DFT results

Q: What does r2SCAN+rVV10//rev-vdW-DF2 give for the reaction Mo((CH3)3CN)2(N(CH3)2)2* → Mo((CH3)3CN)(N(CH3)2)2* + (CH3)3CN* on Mo(110) precovered with 1.1 (CH3)3CN per nm² (1.75 nm² cell) (remark: the same calculation in rev-vdW-DF2 missed its lab check on clean surfaces' barriers; only an estimate, as no saddle converged)?
A: The saddle-point energy with respect to the gaseous reactant is -4.29 eV and the ΔΔE_TS (covered − clean, each vs. gas phase) is 0.53 eV.

Task: estimate the optB88-vdW//rev-vdW-DF2 result for the reaction Ru(C6H6)(chd)* → Ru(chd)* + C6H6* on Ru(0001) precovered with 3.8 NH per nm² (1.59 nm² cell, chd: 1,3-cyclohexadiene) (remark: the same calculation in rev-vdW-DF2 missed its lab check on clean surfaces' barriers; the path may rise further; any barrier to entering the layer is left out; only an estimate, as no saddle converged).
Answer: saddle-point energy with respect to the gaseous reactant -0.13 eV